Te₂SeO₇ (#31), (010) surface plane; r2SCAN+rVV10; electron affinity E_ea calculated with a semilocal XC functional 4.60 eV; ionization potential (semilocal DFT) 8.31 eV
In₂IrO₆ (indium iridium oxide) (#150); r2SCAN; density ρ 7.80 g/cm^3; signed distance to the hull of all other phases (positive above) 28 meV per atom; cohesive energy E_c 4.54 eV atom⁻¹